Computed values

Calculations on O-site C complexed with added H near the boundary between amorphous Al2O3 and the (001) face of bixbyite In2O3 (0.4 Å into the amorphous Al2O3 from interface 1) with HISS (remark: one site in one model; a metastable level in HSE06; the passivant doesn't stay bonded at the defect; includes a wider rearrangement of the stack; an unsure charge correction; its depth differs with its charge; the same calculation in HSE06 missed its lab check) yield a transition level above valence band of bixbyite In2O3 (+6/+5) of 1.13 eV.